When Ta_6 on clean TiC(100) (before reaction with the surface) is calculated with PBEsol (remark: the same calculation in r2SCAN+rVV10 missed its lab check; a larger cell may hold a lower, longer shape), the energy of the heaped or upright form less the flat-lying form is 0.93 eV.
We ran HISS on one added water molecule (whole or as two hydroxyls) in amorphous In-Ga oxide (In:Ga = 1:1) (mean over sites beside voids, Fermi level at the conduction band minimum, against water vapour) (remark: a learned potential made the glass; not checked against measurements, and a related check on crystals missed; without dispersion) and found that its formation energy (charge 0, as two hydroxyls) is -0.85 eV and its formation energy (charge 0, as a whole molecule) is -0.45 eV.
When the gas-phase ion-pair formation e⁻ + GeMe3(OAc) → GeMe2(OAc)⁺ + CH3⁻ + e⁻ is calculated with ωB97M-V//ωB97X-D3(BJ) (remark: not checked against measurements), the thermochemical threshold at 0 K is 9.06 eV.
When an As_Ga center in ZnInGaO4 (IGZO) (R3m) (ordered structure, +2 charge state, defect concentration 1×10²⁰ cm⁻³, electron-phonon scattering neglected) is calculated with HSE06 (partly with r2SCAN force constants) + T-matrix and Boltzmann transport (remark: the same calculation in r2SCAN missed its lab check on dopants that give free carriers; the defect's scattering is probably a little low; the real, disordered material conducts heat much less well), the average defect scattering rate of 0.5 THz phonons from the force-constant difference alone is 0.010 ns⁻¹, the average defect scattering rate of 1 THz phonons from the force-constant difference alone is 0.14 ns⁻¹, the average defect scattering rate of 1.5 THz phonons from the force-constant difference alone is 0.60 ns⁻¹, the average defect scattering rate of 2 THz phonons from the force-constant difference alone is 1.9 ns⁻¹, the average defect scattering rate of 3 THz phonons from the force-constant difference alone is 28 ns⁻¹ and the average defect scattering rate of 4 THz phonons from the force-constant difference alone is 35 ns⁻¹.
We ran PBE0-D3(BJ)//ωB97X-D3(BJ) on H atom loss from gaseous CH2Br2 to form CHBr2 (remark: not checked against measurements) and found that its BDE(0 K) is 3.95 eV.
When a V_Si center in Si (elemental silicon) (charge -1, spin 1/2, about C2v symmetry, nucleus: Si with 4 Si at 2.36 to 2.38 Å, 4.05 Å from the atom with the most spin, mean of 2 alike) is calculated with PBEsol on HSE06 geometries (remark: not the lowest state that a search found; the ground state is unsure), the net unpaired spin inside the atomic Voronoi polyhedron is 0.026 electrons.
When the Σ81 (778)[1-10] symmetric tilt grain boundary in bcc Mo is calculated with r²SCAN (remark: not checked against measurements), the W_sep is 4.37 J m-2.
When the reaction O-[C4H12NSi]* + Ru(EtCp)2 → O-Ru(EtCp)* + [C4H12NSi]EtCp (Ru(EtCp)2 = bis(ethylcyclopentadienyl)ruthenium) at a full inhibitor layer of bis(dimethylamino)dimethylsilane (bound by SiMe2(NMe2)2 + H* → SiC4H12N* + C2H7N; 0.7 per nm²) on methylated amorphous SiO2 (a model of SiOCH), with 2.8 Si-CH3 and 1.4 OH per nm² (1.45 nm² cell) is calculated with r2SCAN+rVV10 (remark: not checked against measurements; a higher saddle may lie on the way; from a constrained structure, not a true saddle; one patch of a glass that a learned potential made; the slab may have a lower form), the ETS − E(separated reactants) is 3.15 eV and the reaction barrier from the adsorbed state is 3.91 eV.
When the step HI* + O* → OH* + I* on the (111) facet of Rh is calculated with harmonic transition-state theory on r2SCAN+rVV10//rev-vdW-DF2 (remark: the same calculation in rev-vdW-DF2 missed its lab check on barriers; the slab's lower magnetic state isn't used), the common logarithm of the rate constant of the back reaction in s⁻¹ per site, at 300 °C and unit coverages is -2.6.
We ran r²SCAN on a H_i-O_i pair in ferroelectric orthorhombic hafnium(IV) oxide (charge-state-specific ground-state geometry) (remark: not checked against measurements) and found that its Ω_rel for q = +1 with EF at the valence-band maximum is 8.5 Å3, its relaxation volume for q = +1, EF at the CBM is 10.2 Å3, its change in formation energy per unit tensile biaxial strain in the (001) plane for charge state +1 with the Fermi level at the valence band maximum is -79 meV/% and its slope of defect formation energy vs. tensile strain, uniaxial stress along [100], charge +1, Fermi level at the valence band edge is -49 meV/%.
When the gas-phase dissociation BH2(NMe3) → BH2 + NMe3 is calculated with PBE0-D3(BJ)//ωB97X-D3(BJ) (remark: not checked against measurements), the BDE(0 K) is 1.74 eV.
When SiGe (space group F-43m) doped with In to 1.5×10²¹ cm⁻³ (6.25% substitution of Ge) (periodically doped ordered alloy, neutral impurities, r2SCAN cell parameters from before doping, excluding SOC) is calculated with HSE06 on r2SCAN geometries (remark: not checked against measurements), the valence-band shift ΔEv relative to the undoped crystal, aligned at the host cores is 0.259 eV, the unfolded weight at the valence band edge Ev is 89 %, the In share of the VB edge is 7.9 %, the shift of the conduction band minimum on doping, referenced to the host atomic cores is 0.089 eV, the unfolded weight at the conduction band edge Ec is 97 % and the In character of the CBM is 3.1 %.